Simulation summary

Calculations on tetragonal Ce2NaCl6 (P4_2/m, tetragonal) with r²SCAN+U (remark: the magnetic order is undecided) yield a largest atomic moment of 1.36 μB, a magnetisation of 0.16 T and a lead of parallel spins over the best other order of 0.0 meV per magnetic atom. Calculations on hexagonal BiLaO2 (P6_3/mmc, hexagonal) (without spin polarization) with r²SCAN+rVV10 yield a volume of 20.9 Å³ per atom. With HSE06 hybrid DFT, we obtain for monoclinic RuFeO4 (P2_1/c, monoclinic) a calculated least direct gap of 1.67 eV. Calculations on monoclinic Hf2PtS5 (Pm, monoclinic) with r²SCAN+rVV10 yield an energy of formation of -1.44 eV per atom. Calculations on orthorhombic AlFe2Mn2B4 (Immm, orthorhombic) (u: 6.8, double counting: fixed, bands: r2scan, kelvin: 600) with r²SCAN+DMFT at 600 K with U = 6.8 eV and a fixed double counting yield a magnetic ions' share of the states at the poorer edge of the gap by DMFT, taken as 0 if there is no gap or a wide band sets it of 0.00 %. With r²SCAN+D4, we obtain for trigonal GeSb4Se4 (P3m1, trigonal) a net moment of 0.00 μB per atom. Calculations on orthorhombic VNiTe2 (Pmna, orthorhombic) with r²SCAN+rVV10 yield a volume of 21.9 Å³ per atom. Calculations on orthorhombic TiNdTe3 (Pnma, orthorhombic) with r²SCAN+rVV10 yield a density of 6.57 g/cm³, an energy above competing phases of 43 meV/atom and a states at Fermi level of 0.09 per eV per atom.